Calculated properties

[DFT (LDA)] SnSTe (Pm), Pm order with 43% unlike pairs (remark: doubtful: it includes the strain energy of another functional's geometry): energy relative to the Aem2 order = -39.16 meV/atom